Simulation summary

* Si₃Ge (P-4m2) with a substitutional As concentration of 7.5×10²⁰/cm³ (6.25% of Ge lattice sites), ordered alloy phase, periodic dopants in the neutral charge state, undoped r2SCAN lattice vectors, spin-orbit effects omitted: TASK on r2SCAN geometries (remark: not checked against measurements) number of free electrons per dopant atom 1
* clean Ag(111) single-crystal surface, ordered monolayer of the phosphonic acid C12H27O3P (R-PO(OH)2 → RPO3H* + ½ H2, R = dodecyl): rev-vdW-DF2 (remark: not checked against measurements; a small difference, which magnifies errors) ΔE_rxn per additional molecule for a coverage change from 3.47 to 3.97 nm⁻² (exothermic if negative) -2.0 eV, ΔE_rxn per additional molecule for a coverage change from 3.97 to 4.63 nm⁻² (exothermic if negative) -1.8 eV
* bare Cu(111), reaction Ru(EtCp)2 → C14H17Ru* + H* (by C-H scission; Ru(EtCp)2 = bis(ethylcyclopentadienyl)ruthenium) at a full inhibitor layer of methanethiol (bound by MeSH → CH3S* + ½ H2; 6.1 per nm²), 1.48 nm² cell, gas at 10 Pa: transition-state theory on r2SCAN+rVV10 (remark: not checked against measurements; an unconfirmed saddle; with estimated vibrations) Arrhenius activation energy of the reaction from the adsorbed state at 250 °C 2.07 eV, log10 of the first-order pre-exponential factor for reaction of the adsorbed species in s⁻¹ at 250 °C 13.9, log10 of the forward rate constant from the adsorbed state (s⁻¹) at 250 °C -6.1, log10 γ (γ = reaction probability per collision) at 250 °C -18.1
* hexagonal lanthanum sesquioxide (P3̄m1), substitutional tungsten on the lanthanum site (WLa): HSE06 nearest-neighbour W–O distance, charge state -1 1.97 angstrom, displacement of W from the lattice site in charge state -1 1.06 angstrom, nearest-neighbour W–O distance, charge state -2 1.90 angstrom, displacement of W from the lattice site in charge state -2 0.60 angstrom, nearest-neighbour W–O distance, charge state -3 1.94 angstrom, displacement of W from the lattice site in charge state -3 0.63 angstrom
* aqueous oxidation of the Si-H bond of Si(AsH2)(SiH3)(OH)-H (a cluster model of silicon with arsenic) by peracetic acid, one-step oxidation pathway at c_etchant = 1 M, model with 3 additional explicit H₂O: PBE0-D3(BJ)/SMD//B3LYP-D4 (remark: this method missed its lab check) Gibbs energy change ΔG for forming the prereaction complex from the separated reactants at 25 °C 13.2 kJ/mol, Gibbs energy of the transition state relative to the separated reactants (Si-O forms, H-O forms, Si-H breaks, O-O breaks and H transfer, 25 °C) 94.2 kJ/mol, relative free energy of the product complex (PC) at 25 °C, with the sum of the isolated reactants set to zero -426.3 kJ/mol
* hexagonal trinickel nitride: rev-vdW-DF2 volume per atom 9.8 Å3/atom
* pristine freestanding hexagonal SiO₂ bilayer with one HCl molecule on it: transition-state theory on r2SCAN+rVV10 (remark: not checked against measurements; rough, by a factor of ten or more; no tunnelling) log10 of the crossing frequency in s⁻¹ through a single pore from the gas at 1 bar, 25 °C -19.0, log₁₀ of the preexponential factor A in s⁻¹ for crossing the membrane, per opening, from gas at 25 °C and 1 bar 3.9, log10 of the crossing frequency in s⁻¹ through a single pore from the gas at 1 bar, 400 °C -5.6, log₁₀ of the preexponential factor A in s⁻¹ for crossing the membrane, per opening, from gas at 400 °C and 1 bar 4.5
* gas-phase reaction [BH2(OtBu)]2 → 2 BH2(OtBu): CCSD(T)//PBE0-D3(BJ) (remark: not checked against measurements) heat of dissociation at 298 K 49.3 kJ/mol
* zinc-blende SiGe (F-43m), Nb on Si's site, an ordered alloy, net spin 1 μB at charge 0 and 2 μB at charge -1: HISS (remark: this method missed its lab check) transition level ε(-/0) measured from the VBM 0.60 eV, transition level ε(-/0) measured down from the CBM 0.75 eV
* otherwise H-covered (0001̄) surface of 4H-SiC, reaction SiH3* → SiH2* + H* (decomposition of an adsorbed fragment; the group's H moves to a surface C atom that is two bonds from its site) at two neighbouring top atoms (C-SiH3 and bare C), 0.98 nm² supercell: transition-state theory on r2SCAN+rVV10 (remark: this method missed its lab check on barriers) log10[k(1100 °C)/s⁻¹] 10.3, log10[k(1350 °C)/s⁻¹] 10.7, log10[k(1600 °C)/s⁻¹] 11.0
* gas-phase reaction MoF3 → MoF2 + F: a collision-limit estimate on r2SCAN-D4//PBE0-D3(BJ) with Lindemann falloff (remark: not checked against measurements) log10(k_max / s⁻¹) at 300 °C in 100 Pa N₂, with k_max an upper bound on the rate constant -34.2
* As DB (backed by 2 Ga + 1 In) near the Al₂O₃/In₀.₅Ga₀.₅As(110) interface, depth 1.0 Å in In₀.₅Ga₀.₅As, interface 2 = lower (110) In₀.₅Ga₀.₅As face meeting Al₂O₃: HSE06 (remark: one site in one model; one charge is only metastable; this method failed its lab check on Si and SiC) (0/-1) charge transition level above the VBM of In₀.₅Ga₀.₅As -0.12 eV, EC − Et (0/-1, In₀.₅Ga₀.₅As) 0.64 eV, (0/-1) charge transition level above the a-Al₂O₃ VBM 3.16 eV, CTL (0/-1) depth below the a-Al₂O₃ CBM 2.28 eV
* isolated neutral Bi atom, lowest-lying state identified in unrestricted calculations: scalar-relativistic r2SCAN highest occupied orbital energy -5.56 eV
* SiHN(CH₃)₂ bound to the Si-terminated (210) face of TiSi (unit cell with b < c < a): rev-vdW-DF2 net charge of the adsorbed species by Bader analysis -0.33 e, work function change upon adsorption at one adsorbate per 0.97 nm² -0.58 eV, largest harmonic frequency of the adsorbed species 3016 cm⁻¹
* otherwise H-covered Si(110), band of the bend of SiH bonded to three Si (2 modes per cell) at the reacting site after the step Si2H6(g) → Si2H5* + H* (at two bonded surface atoms (bare Si and bare Si)), 1.3 nm² cell: rev-vdW-DF2 (remark: the product may have lower forms) intensity-weighted harmonic frequency ΣI_iω_i/ΣI_i 612 cm⁻¹
* In₀.₅Ga₀.₅As (001) (clean, c(4x4) beta reconstruction), reaction 2 As (top layer) → As2(g) + a dimer vacancy (desorption of a group V dimer) at the two atoms of one dimer (bare As and bare As), middle dimer of the dimer group, 1.38 nm² slab cell: rev-vdW-DF2//r2SCAN+rVV10 (remark: not checked against measurements; for the first to leave a perfect terrace; no saddle was found; one random arrangement of the alloy) reaction barrier 3.54 eV
* AlN(10-10), with one NH2 on each top Al and one H on each top N, band of the bend of NH bonded to Al and Hf (the higher in wavenumber of 2 such; one mode per cell) at the reacting site after the step N-H* + Hf(NEtMe)4 → N-Hf(NEtMe)3* + HNEtMe, 0.9 nm² cell: r2SCAN+rVV10 (remark: noisy force constants; the product may have lower forms) vibrational frequency in the harmonic approximation 960 cm⁻¹
* m-hafnium(IV) oxide, carbon interstitial (Cᵢ), total magnetic moment 0 μB for q = +4 and 1 μB for q = +3, metastable configuration at q = +4: r²SCAN (remark: one charge is never the lowest (negative U); this method missed its lab check) transition level ε(3+/4+) measured from the VBM 1.70 eV, transition level ε(3+/4+) measured down from the CBM 2.89 eV
* monoclinic (P21/c) Hf0.5Zr0.5O2 with Si on 6.25% of the cation sites and uncompensated vacancies on 3.12% of the O sites, stress-free, one quasi-random Hf15Zr15Si2O62 cell: r2SCAN+rVV10 (remark: not checked against measurements) bulk modulus (Voigt–Reuss–Hill average) 194 GPa, shear modulus (Voigt–Reuss–Hill average) 89 GPa
* monoclinic gallium sesquioxide, complex of an oxygen-site vacancy and substitutional nitrogen on the oxygen site (VO–NO), in the lowest-lying minimum on its diffusion path: HSE06 (remark: a rival form or path lies close; not checked against measurements) V_rel (q = +1, EF = VBM) 4.2 Å^3, relaxation volume at charge +1, Fermi level at the bottom of the conduction band 11.6 Å^3
* Si–C bond cleavage by aqueous OH⁻ in the low-k organosilicate cluster model Si(OH)F₂-CH₃, 3 additional explicit water molecules, 1 M etchant, associative mechanism: r2SCAN-D4/SMD//B3LYP-D4 (remark: this method missed its lab check) free energy of activation ΔG_act (25 °C, max. rise from reactants or any prior minimum) 132.5 kJ/mol, common logarithm of the transition-state theory (TST) rate per bond per second in 1 molar etchant at 25 °C -10.4
* palladium monosilicide (PdSi) (Pnma), silicon self-interstitial (Siᵢ): PBEsol + transition-state theory with r2SCAN vibrations (remark: the same calculation in r2SCAN missed its lab check on diffusion in compounds; its lowest form is Si on Pd's site plus Pd interstitial) log10(D_defect,b / cm² s⁻¹) at 300 °C -8.1
* BF₃ adsorbed on the Mo(321) surface: r2SCAN+rVV10//rev-vdW-DF2 (remark: the same calculation in rev-vdW-DF2 missed its lab check) adsorption energy, with more negative values meaning stronger binding -1.04 eV, ΔEf (vs. HF(g), BH₃(g), H₂(g)) -5.34 eV
* Ru(0001)/β-Si₃N₄(0001) CSL heterointerface containing H, area per solute 1.58 nm², supercell with 25:3 surface cells, rotation angle 30°, in-plane strains in Si₃N₄ of 2.6% and 2.6%: r²SCAN (remark: not checked against measurements; an idealized interface, with no sites tried inside the Si3N4) lowest segregation energy, referenced to an interstitial site in bulk Ru (negative values favour segregation) -0.70 eV
* titanium disilicide (TiSi₂) (Fddd), interstitial hydrogen diffusion, no tunneling, with a the shortest axis and c the longest, in the slowest direction, along [100]: PBEsol + harmonic transition-state theory on rescaled r2SCAN geometries and vibrations (remark: not checked against measurements) common logarithm of the diffusion constant in m² s⁻¹ at 100 °C -12.8, common logarithm of the diffusion constant in m² s⁻¹ at 400 °C -10.0, common logarithm of the diffusion constant in m² s⁻¹ at 800 °C -8.7, effective activation energy of diffusivity, −kB d(ln D)/d(1/T), at 400 °C 0.47 eV, log10 D0 (D0 in m²/s, T = 400 °C) -6.5
* Y on the Zr sublattice at the 180° domain boundary on (100) in polar orthorhombic ZrO₂ (Pca2_1, No. 29), with the tetragonal pattern reversed and the polar layers in register, charge -1, defect at (0, 0, 0) of the non-polar parent's cell, one defect per 51 Å² of wall, wall moving with oxygen crossing the cation plane: HSE06 on r2SCAN+rVV10 geometries (remark: not checked against measurements; uncorrected for its images' field, which can attract the wall) energy barrier for the domain wall to step through the defect in the easier direction 0.039 eV, energy barrier for the domain wall to step through the defect in the harder direction 0.186 eV, overall energy barrier for the domain wall to pass the defect, easier direction 0.204 eV, highest overall energy barrier for domain-wall motion past the defect in the harder direction 0.216 eV
* CH₄ on the pristine bixbyite Y₂O₃ (111) surface, intact molecule, surface coverage 0.52 nm^-2: ωB97M-V//r2SCAN+rVV10 Ead (negative values indicate attraction to the surface) -0.35 eV
* Si-Si scission by H2O(l) (Si model cluster: Si(SiH₃)₃-SiH₃), direct reaction in pure water with 3 more waters included explicitly, no intermediate adduct: PBE0-D3(BJ)/SMD//B3LYP-D4 (remark: this method missed its lab check) Gibbs energy change ΔG for forming the prereaction complex from the separated reactants at 25 °C 21.6 kJ/mol, G(TS1) − G(separated reactants) for Si–O formation, Si–Si cleavage and H transfer at 25 °C 151.0 kJ/mol, ΔG(separated reactants → intermediate) at 25 °C, with the bond cleaved and a new substituent on the central atom 137.5 kJ/mol, relative free energy of the product complex (PC) at 25 °C, with the sum of the isolated reactants set to zero 1.0 kJ/mol
* β-trisilicon tetranitride, complex of an oxygen interstitial and substitutional boron on the silicon site (Oᵢ–B_Si), lowest-energy structure taken separately for each charge: DD-r2SCAN (remark: not checked against measurements) minimum eigenvalue of the elastic dipole tensor P(q = -1), electron chemical potential at the VBM (positive for a defect that expands the host) -13.1 eV, elastic dipole tensor, middle principal component, q = -1, EF at VBM, positive if the defect expands the lattice -6.5 eV, most positive principal value of the elastic dipole tensor for charge state -1, Fermi level pinned at the VBM (positive for an expansive defect) -4.2 eV
* gas-phase dissociative ionization e⁻ + InMe2(SiH3) → InMe2⁺ + SiH3 + 2 e⁻: PBE0-D3(BJ)//ωB97X-D3(BJ) (remark: not checked against measurements) thermochemical reaction threshold ΔE(0 K) 8.41 eV
* amorphous oxide with a metal composition of In:Ga:Zn = 1:2:1, Zn atom (neighbours O at 1.95, 1.95, 2.13 and 2.28 Å; nearest metal Zn at 2.93 Å; 2.0 Å from the defect) at an O vacancy (charge +1; the missing O was bonded to 1 In, 1 Ga and 1 Zn; nearest metals In at 1.9 Å, Zn at 2.0 Å, Ga at 2.7 Å, Zn at 3.4 Å and Ga at 3.5 Å): LAK on r2SCAN geometries (remark: a learned potential made the glass; it may ionize in a larger cell; this form is never the stable one in HSE06) s-orbital spin population in the atom's PAW sphere 0.032 electrons, p-orbital spin population in the atom's PAW sphere 0.024 electrons, d-orbital spin population in the atom's PAW sphere 0.005 electrons
* Co(CH3CH(CH3)NCHCHNC(CH3)CH3)(iPr-dad) adsorbed on Al/Co-terminated CoAl(110), iPr-dad: 1,4-diisopropyl-1,4-diazabutadiene: rev-vdW-DF2 (remark: the program warned about an electronic state) shortest Co-Al distance (adsorbate Co, surface Al) 2.19 angstrom, shortest cobalt-cobalt bond from adsorbate to surface 2.49 angstrom, shortest N-Co distance (adsorbate N, surface Co) 2.03 angstrom, shortest C-Co distance (adsorbate C, surface Co) 1.96 angstrom, shortest C-Al distance (adsorbate C, surface Al) 2.36 angstrom, shortest N-Al distance (adsorbate N, surface Al) 1.96 angstrom